Simulation summary

At the r2SCAN level, Cs<sub>3</sub>InO<sub>6</sub> in R32 shows a total magnetic moment per atom of 0.00 μB per atom.
At the r2SCAN+rVV10 level, Al<sub>4</sub>O in P3m1 shows a total magnetic moment per atom of 0.00 μB per atom.